We ran r²SCAN on a neutral vacancy on the barium sublattice (14-fold site) in hexagonal Ba4CaInAl5 (P-6m2) (relative to the pure elements, supercell of 44 atoms) and found that its formation energy is 1.68 eV.
We ran PET-OMat-S (machine-learned potential) on a neutral Nb-on-Ta antisite in Ti3Ta2NbRu6 (I4/mmm) (24-atom cell, from the pure elements) and found that its formation energy is 0.37 eV.
We ran LDA on neutral aluminum on the indium site in trigonal InGaAl4P6 (P3m1) (relative to the pure elements, supercell of 48 atoms) (remark: doubtful: it includes the strain energy of another functional's geometry) and found that its formation energy is -0.87 eV.
When a neutral N interstitial in Ca3Cu4 (R-3) (28-atom cell, Cu-rich) is calculated with rev-vdW-DF2 (remark: doubtful: it includes the strain energy of another functional's geometry), the formation energy is -0.65 eV.
When a neutral indium self-interstitial in rhombohedral InAl4As4Sb (R3m) (relative to the pure elements, supercell of 40 atoms) is calculated with r²SCAN+D4, the formation energy is 3.46 eV.
When a neutral Cu interstitial in YCuAs2 (C2/m) (32-atom cell, from the pure elements) is calculated with r²SCAN (remark: doubtful), the formation energy is 0.43 eV.
We ran r²SCAN+rVV10 on a neutral vacancy on the nickel sublattice (site 3 of 5) in tetragonal TaNi14Ga (P4/mmm) (relative to the pure elements, supercell of 32 atoms) and found that its formation energy is 1.96 eV.
We ran OFR2 on a neutral Hf vacancy (site 3 of 3) in Hf3TaNb3C7 (Cm) (42-atom cell, from the pure elements) (remark: doubtful: it includes the strain energy of another functional's geometry) and found that its formation energy is 6.48 eV.
When a neutral vacancy on the iodine sublattice in monoclinic K2TeBr4I2 (C2/m) (relative to the pure elements, supercell of 36 atoms) is calculated with PBEsol, the formation energy is 1.33 eV.
We ran r²SCAN on a neutral vacancy on the rhodium sublattice (site 1 of 3) in tetragonal Sr2Rh4Sn3Sb (P-4m2) (relative to the pure elements, supercell of 30 atoms) and found that its formation energy is 1.00 eV.
We ran LDA on a neutral vacancy on the germanium sublattice in tetragonal Zr3Ge2 (P4/mbm) (Zr-rich case, periodic cell with 30 atoms) (remark: doubtful: it includes the strain energy of another functional's geometry) and found that its formation energy is 1.63 eV.
We ran PBEsol on a neutral Ag vacancy (site 1 of 3) in Ba5Ag3 (Fmmm) (32-atom cell, Ba-rich) and found that its formation energy is 0.31 eV.